Calculated properties

At the r²SCAN with HSE06 band edges level, a V_Sc center in Sc6TeO12 in R-3, no. 148 (remark: further charges may be stable) shows a (0/-1) level relative to the valence band maximum of 1.82 eV, a (0/-1) level's depth below the conduction band minimum of 3.58 eV, a (-1/-3) level relative to the valence band maximum of 1.84 eV and a (-1/-3) level's depth below the conduction band minimum of 3.57 eV. According to HSE06, a Cl_O center in Hg2AsO4F in C2/c, no. 15 (8f (0.14, 0.3, 0.36)) has a (+1/0) level relative to the valence band maximum of 2.18 eV and a (+1/0) level's depth below the conduction band minimum of 0.03 eV.